First-principles data

* TlLaTe2 in R-3m: G0W0 with spin-orbit coupling theoretical band gap 1.61 eV
* cubic K3AlF6: r2SCAN theoretical band gap 7.42 eV
* monoclinic Ba2TaN3 in C2/c: DD-r²SCANH with spin-orbit coupling theoretical band gap 3.40 eV
* tetragonal ScOBr in P4/nmm: HSE06 theoretical band gap 4.89 eV
* tetragonal YOI in P4/nmm: HSE06 theoretical band gap 4.45 eV
* wurtzite-stannite Cu2MgSiS4: HSE06 theoretical band gap 3.07 eV; vs experiment: band gap 3.2 eV (orthorhombic)
* rhombohedral YCuS2 in R3m: r2SCAN theoretical band gap 1.18 eV
* rhombohedral BiScO3 in R3c: HSE06 theoretical band gap 4.29 eV
* rhombohedral Sr2BiCl in R-3m: HSE06 theoretical band gap 1.15 eV
* antifluorite Li2Te in Fm-3m: r2SCAN theoretical band gap 2.94 eV
* CeCoSi2 in Cmcm: r2SCAN theoretical band gap 0.00 eV
* rhombohedral KLuSe2 in R-3m: G0W0 with spin-orbit coupling theoretical band gap 3.39 eV